[vdW-DF-C09] SnPtSe4 [P-3m1], Bi substituting for Sn, 1 in 4: electronic DOS in a window of about ±0.4 eV centered on the Fermi energy = 0.258 states/eV per atom
[revTPSS] Ti2InC [P6_3/mmc, No. 194], silver replacing indium (Ag_In), 12.5% Ag-doped: electronic DOS in a window of about ±0.4 eV centered on the Fermi energy = 0.455 states/eV per atom
[vdW-DF-cx] WAl4 [P1, No. 1], cadmium replacing aluminum (Cd_Al) (site 7 of 7), 1 out of 24: electronic DOS in a window of about ±0.4 eV centered on the Fermi energy = 0.323 states/eV per atom
[DFT-r2SCAN] Li2AuAlAs2 [R3m, No. 160], cadmium replacing lithium (Cd_Li) (10-fold site), 12.5% Cd-doped: electronic DOS in a window of about ±0.4 eV centered on the Fermi energy = 0.147 states/eV per atom
[DFT-r2SCAN] Li7Sn2 [Cmmm, No. 65]: electronic DOS in a window of about ±0.4 eV centered on the Fermi energy = 0.143 states/eV per atom
[DFT-PBE] ordered CuIn0.5Al1.5 [Fmm2, No. 42]: electronic DOS in a window of about ±0.4 eV centered on the Fermi energy = 0.338 states/eV per atom
[LAK] SiAl2 [I4/mmm]: electronic DOS in a window of about ±0.4 eV centered on the Fermi energy = 0.337 states/eV per atom
[r2SCAN+rVV10] Nb2W2Se7Te [Cm, No. 8] (remark: doubtful): electronic DOS in a window of about ±0.4 eV centered on the Fermi energy = 0.430 states/eV per atom